r2SCAN+rVV10 predicts that α-quartz SiO2(10-10) with 7.6 vicinal silanols per nm², after adsorbing 3.1 HF per nm² (1.31 nm² supercell) has a mean Bader charge before the modification (surface O bonded to 1 H of the added atoms) of -1.49 e and a mean Bader charge after the modification (surface O bonded to 1 H of the added atoms) of -1.20 e.
r2SCAN+rVV10 gives reconstructed hydroxylated tetragonal SrTiO3(001) with SrO termination, μ2-OH bridging two Sr plus lattice OH, after substitution of 6.6 OH/nm² by Cl (1.21 nm² supercell) (remark: a rebuilt layer, which a real surface needn't reach) a mean Bader charge before the modification (lifted surface Sr bonded to 4 Cl of the added atoms) of 1.63 e, a mean Bader charge after the modification (lifted surface Sr bonded to 4 Cl of the added atoms) of 1.64 e, a mean length of the intact back bonds to O before the modification (lifted surface Sr bonded to 4 Cl of the added atoms) of 2.569 Å and a mean length of the intact back bonds to O after the modification (lifted surface Sr bonded to 4 Cl of the added atoms) of 2.539 Å.
r2SCAN+rVV10 gives initially clean Mo(211) after adsorption of 2.1 Br atoms per nm² (0.97 nm² supercell) (remark: its electronic state is in doubt; r2SCAN+rVV10's magnetism here may be an artefact) a mean Bader charge before the modification (surface Mo bonded to 1 Br of the added atoms) of -0.16 e, a mean Bader charge after the modification (surface Mo bonded to 1 Br of the added atoms) of 0.11 e, a mean length of the intact back bonds to Mo before the modification (surface Mo bonded to 1 Br of the added atoms) of 2.644 Å and a mean length of the intact back bonds to Mo after the modification (surface Mo bonded to 1 Br of the added atoms) of 2.671 Å.
r2SCAN+rVV10 gives the clean In0.5Ga0.5As(110) surface after uptake of 8.2 Cl atoms/nm² (1.46 nm² supercell) (remark: a rebuilt layer, which a real surface needn't reach; the alloy is an ordered stand-in) a mean Bader charge before the modification (lifted surface Ga bonded to 3 Cl of the added atoms) of 0.67 e and a mean Bader charge after the modification (lifted surface Ga bonded to 3 Cl of the added atoms) of 1.37 e.
r2SCAN+rVV10 gives GaN(10-10), with one OH on each top Ga and one H on each top N, after adsorbing 6.1 HCl per nm² (0.99 nm² cell) (remark: a rebuilt layer, which a real surface needn't reach) a mean Bader charge before the modification (surface N bonded to 1 H of the added atoms) of -1.61 e, a mean Bader charge after the modification (surface N bonded to 1 H of the added atoms) of -1.47 e, a mean length of the intact back bonds to Ga before the modification (surface N bonded to 1 H of the added atoms) of 1.938 Å and a mean length of the intact back bonds to Ga after the modification (surface N bonded to 1 H of the added atoms) of 1.942 Å.
r2SCAN+rVV10 predicts that initially bare amorphous HfO2, after adsorbing 5.0 HBr per nm² (1.20 nm² cell) (remark: a rebuilt layer, which a real surface needn't reach; one patch of a glass that a learned potential made) has a mean Bader charge before the modification (surface Hf bonded to 1 Br of the added atoms) of 2.66 e.
r2SCAN+rVV10 predicts that clean Si0.5Ge0.5(100)-p(2×2) with asymmetric dimers after uptake of 13.1 F/nm² (1.23 nm² supercell) (remark: a rebuilt layer, which a real surface needn't reach; one random arrangement of the alloy) has a mean Bader charge before the modification (surface Si bonded to 1 F of the added atoms) of 0.12 e, a mean Bader charge after the modification (surface Si bonded to 1 F of the added atoms) of 1.00 e, a mean length of the intact back bonds to Ge, Si before the modification (surface Si bonded to 1 F of the added atoms) of 2.391 Å and a mean length of the intact back bonds to Ge, Si after the modification (surface Si bonded to 1 F of the added atoms) of 2.399 Å.
r2SCAN+rVV10 predicts that initially clean Au(111) after adsorption of 6.9 F atoms per nm² (0.87 nm² supercell) (remark: a rebuilt layer, which a real surface needn't reach) has a mean Bader charge before the modification (lifted surface Au bonded to 2 F of the added atoms) of -0.04 e, a mean Bader charge after the modification (lifted surface Au bonded to 2 F of the added atoms) of 0.72 e, a mean length of the intact back bonds to Au before the modification (lifted surface Au bonded to 2 F of the added atoms) of 2.899 Å and a mean length of the intact back bonds to Au after the modification (lifted surface Au bonded to 2 F of the added atoms) of 2.820 Å.
r2SCAN+rVV10 predicts that the β-Si3N4 (10-10) facet taken from the bare state to a loading of 6.8 adsorbed HBr per nm² (1.32 nm² supercell) (remark: a rebuilt layer, which a real surface needn't reach) has a mean Bader charge before the modification (surface Si bonded to 1 Br of the added atoms) of 3.12 e, a mean Bader charge after the modification (surface Si bonded to 1 Br of the added atoms) of 3.11 e, a mean length of the intact back bonds to N before the modification (surface Si bonded to 1 Br of the added atoms) of 1.661 Å and a mean length of the intact back bonds to N after the modification (surface Si bonded to 1 Br of the added atoms) of 1.715 Å.
r2SCAN+rVV10 predicts that hydroxylated m-ZrO2(-111) (4.5 bridging OH/nm²) after adsorption of 3.0 HCl/nm² (1.33 nm² supercell) (remark: a rebuilt layer, which a real surface needn't reach) has a mean Bader charge before the modification (surface O bonded to 1 H of the added atoms) of -1.27 e, a mean Bader charge after the modification (surface O bonded to 1 H of the added atoms) of -1.26 e, a mean length of the intact back bonds to Zr before the modification (surface O bonded to 1 H of the added atoms) of 2.195 Å and a mean length of the intact back bonds to Zr after the modification (surface O bonded to 1 H of the added atoms) of 2.298 Å.
r2SCAN+rVV10 gives Ge(111) with a full Cl monolayer, one per outermost Ge, plus 21.7 adsorbed O per nm² (1.25 nm² supercell) (remark: a rebuilt layer, which a real surface needn't reach) a mean Bader charge before the modification (lifted surface Ge bonded to 2 O of the added atoms) of 0.52 e and a mean Bader charge after the modification (lifted surface Ge bonded to 2 O of the added atoms) of 2.26 e.
r2SCAN+rVV10 predicts that the initially clean α-Al2O3(0001) surface with 2.9 O atoms per nm² each replaced by 2 Cl (1.37 nm² supercell) (remark: a rebuilt layer, which a real surface needn't reach) has a mean Bader charge before the modification (lifted surface Al bonded to 2 Cl of the added atoms) of 2.60 e and a mean Bader charge after the modification (lifted surface Al bonded to 2 Cl of the added atoms) of 2.53 e.
r2SCAN+rVV10 predicts that initially clean Si(111)-(2×2) adatom–rest-atom surface after adsorption of 11.7 Br atoms per nm² (1.53 nm² supercell) (remark: a rebuilt layer, which a real surface needn't reach; this coverage is unstable against its neighbours, or a lower structure was missed) has a mean Bader charge before the modification (lifted surface Si bonded to 3 Br of the added atoms) of 0.13 e and a mean Bader charge after the modification (lifted surface Si bonded to 3 Br of the added atoms) of 1.95 e.
r2SCAN+rVV10 gives the clean InP(110) surface after uptake of 2.7 I atoms/nm² (1.47 nm² supercell) (remark: a rebuilt layer, which a real surface needn't reach) a mean Bader charge before the modification (surface In bonded to 1 I of the added atoms) of 0.90 e, a mean Bader charge after the modification (surface In bonded to 1 I of the added atoms) of 0.96 e, a mean length of the intact back bonds to P before the modification (surface In bonded to 1 I of the added atoms) of 2.538 Å and a mean length of the intact back bonds to P after the modification (surface In bonded to 1 I of the added atoms) of 2.531 Å.
r2SCAN+rVV10 predicts that initially clean rutile SnO2(110) with 7.0 O atoms per nm² each replaced by 2 F atoms (1.29 nm² supercell) (remark: a rebuilt layer, which a real surface needn't reach; sensitive to the slab's thickness) has a mean Bader charge before the modification (surface Sn bonded to 2 F of the added atoms) of 2.55 e, a mean Bader charge after the modification (surface Sn bonded to 2 F of the added atoms) of 2.68 e, a mean length of the intact back bonds to O before the modification (surface Sn bonded to 2 F of the added atoms) of 2.084 Å and a mean length of the intact back bonds to O after the modification (surface Sn bonded to 2 F of the added atoms) of 2.047 Å.
r2SCAN+rVV10 predicts that rearranged fluorinated wurtzite ZnO(10-10) with surface F, after HF adsorption to a coverage of 6.0 nm⁻² (1.34 nm² supercell) (remark: a rebuilt layer, which a real surface needn't reach) has a mean Bader charge before the modification (lifted surface Zn bonded to 2 F of the added atoms) of 1.34 e, a mean Bader charge after the modification (lifted surface Zn bonded to 2 F of the added atoms) of 1.46 e, a mean length of the intact back bonds to O before the modification (lifted surface Zn bonded to 2 F of the added atoms) of 1.935 Å and a mean length of the intact back bonds to O after the modification (lifted surface Zn bonded to 2 F of the added atoms) of 1.937 Å.